According to r2SCAN, Ni9AuSi2 [P4/mmm] has a density of states within about 0.4 eV of the Fermi energy of 0.861 states/eV per atom, a spin polarization P close to the Fermi level of -40.10 % and a largest on-site spin moment of 0.416 μ_B.
At the PBEsol level, Ag6BiSbO8 [R3] shows a density of states within about 0.4 eV of the Fermi energy of 0.428 states/eV per atom.
At the PBEsol level, cubic SrMn₇O₁₂ [#204] shows a density of states within about 0.4 eV of the Fermi energy of 0.318 states/eV per atom and a largest on-site spin moment of 3.732 μ_B.
According to r²SCAN+rVV10, trigonal Pb₃Nb₂ZrO₉ [#164] has a density of states within about 0.4 eV of the Fermi energy of 0.337 states/eV per atom.
According to r²SCAN+SOC, ZrTaC2 [P-3m1] has a density of states within about 0.4 eV of the Fermi energy of 0.238 states/eV per atom.
At the PBEsol level, tetragonal Hf₃Mn₃Ru₄Ir₂ [#123] shows a density of states within about 0.4 eV of the Fermi energy of 0.596 states/eV per atom, a spin polarization P close to the Fermi level of 52.41 %, a modulus of rigidity (Hill average) of 96.21 GPa, an E_Hill of 251.6 GPa, an elastic constant C11 of 350.2 GPa and an elastic constant C12 of 106.1 GPa.
At the r2SCAN level, rhombohedral Cu₂Cr₃VS₈ [#166] shows a density of states within about 0.4 eV of the Fermi energy of 0.438 states/eV per atom, a spin polarization P close to the Fermi level of 72.90 %, a modulus of rigidity (Hill average) of 28.96 GPa, an E_Hill of 79.09 GPa, an elastic constant C11 of 152.9 GPa and an elastic constant C12 of 75.27 GPa.
At the HSEsol level, HfZr2N3 [P21/m] shows a density of states within about 0.4 eV of the Fermi energy of 0.255 states/eV per atom.
At the BEEF-vdW level, alpha-Ta₃Ge (ε_biax = +1.5% in the (001) plane) shows a density of states within about 0.4 eV of the Fermi energy of 0.661 states/eV per atom.
At the OFR2 level, triclinic Ta₃NbRu₂ [#2] (remark: doubtful: the cells may differ in a second way, such as a distortion that only some of them made, so their differences needn't come from the stated change) shows a density of states within about 0.4 eV of the Fermi energy of 0.751 states/eV per atom.
At the r2SCAN level, orthorhombic Nb₃Ir₄Ge₄ [#71] shows a density of states within about 0.4 eV of the Fermi energy of 0.489 states/eV per atom.
At the PBEsol level, rhombohedral Mn₃GaVSe₈ [#160] (ε_biax = -1% in the (0001) plane) (remark: doubtful) shows a density of states within about 0.4 eV of the Fermi energy of 0.453 states/eV per atom, a spin polarization P close to the Fermi level of -35.30 %, a largest on-site spin moment of 2.017 μ_B, a strain energy Es of 1.763 meV/atom and a mean in-plane normal stress in the tension-positive convention of -1.543 GPa.
At the PBEsol level, orthorhombic Ni₂In [#62] shows a density of states within about 0.4 eV of the Fermi energy of 0.767 states/eV per atom.
According to HISS, monoclinic Ba₃HfZr₂As₆ [#12] has a density of states within about 0.4 eV of the Fermi energy of 0.083 states/eV per atom.
At the r²SCAN+rVV10 level, triclinic CrOBrCl₃ [#1] (in the unit cell of MoOBrCl₃) shows a density of states within about 0.4 eV of the Fermi energy of 0.521 states/eV per atom, a spin polarization P close to the Fermi level of 51.64 % and a largest on-site spin moment of 0.987 μ_B.
According to PBEsol, VWO5 [C2/c] has a density of states within about 0.4 eV of the Fermi energy of 0.378 states/eV per atom.
At the GAM level, orthorhombic FeCuSi [#63] shows a density of states within about 0.4 eV of the Fermi energy of 0.495 states/eV per atom and a largest on-site spin moment of 2.200 μ_B.
At the r²SCAN-L level, orthorhombic CuTaNbSb₃ [#24] shows a density of states within about 0.4 eV of the Fermi energy of 0.559 states/eV per atom.
According to r2SCAN, ZrNbFe2P2 [Pmn21] (+4.5% shear strain between [001] and [010]) (remark: doubtful: the average over energy may be far from the value at the Fermi level itself, and can even change the other way) has a density of states within about 0.4 eV of the Fermi energy of 0.590 states/eV per atom.
According to HSE06, hexagonal MgCdCu₃Ga [#186] has a density of states within about 0.4 eV of the Fermi energy of 0.160 states/eV per atom.
According to r²SCAN-L, Sc3InB2N6 [Amm2] has a density of states within about 0.4 eV of the Fermi energy of 0.100 states/eV per atom.
At the mBEEF level, orthorhombic PtZn [#59] shows a density of states within about 0.4 eV of the Fermi energy of 0.342 states/eV per atom.
At the BLYP level, monoclinic VMoB₂ [#9] shows a density of states within about 0.4 eV of the Fermi energy of 0.466 states/eV per atom.
At the HSE06 level, monoclinic TiNi₃Si₂ [#12] (in the unit cell of ZrNi₃Si₂) shows a density of states within about 0.4 eV of the Fermi energy of 0.429 states/eV per atom.
At the r²SCAN+rVV10+SOC level, monoclinic HfTaTeSSe₂ [#6] (+2.4% (001) biaxial strain, out-of-plane dimension fixed) shows a density of states within about 0.4 eV of the Fermi energy of 0.475 states/eV per atom.
According to r²SCAN+D3(BJ), trigonal InSb₄Te₇ [#164] has a density of states within about 0.4 eV of the Fermi energy of 0.232 states/eV per atom.
According to SCAN+rVV10, Zr3TiTe8 [C2/m] has a density of states within about 0.4 eV of the Fermi energy of 0.343 states/eV per atom.
At the PBEsol level, In7NSb6 [R3m] shows a density of states within about 0.4 eV of the Fermi energy of 0.151 states/eV per atom.
According to PBEsol, BaAu2VSe4 [I222] (spins alternating (110) planes) has a density of states within about 0.4 eV of the Fermi energy of 0.358 states/eV per atom, a largest on-site spin moment of 0.988 μ_B and a ΔE with respect to the FM-initialized state of 20.38 meV per V atom.
At the PBEsol level, orthorhombic Sc₂CrAuC [#65] (spiral order, spins rotating in 120° steps) shows a density of states within about 0.4 eV of the Fermi energy of 0.717 states/eV per atom and a largest on-site spin moment of 1.231 μ_B.
At the PBEsol level, orthorhombic Co₄SiGe [#26] shows a density of states within about 0.4 eV of the Fermi energy of 1.061 states/eV per atom, a spin polarization P close to the Fermi level of -7.68 %, a modulus of rigidity (Hill average) of 106.2 GPa, an E_Hill of 276.6 GPa, a largest on-site spin moment of 0.387 μ_B and a Hill-averaged Poisson ratio of 0.302.
At the HSEsol level, orthorhombic FeCuGe [#63] shows a density of states within about 0.4 eV of the Fermi energy of 0.267 states/eV per atom and a largest on-site spin moment of 2.833 μ_B.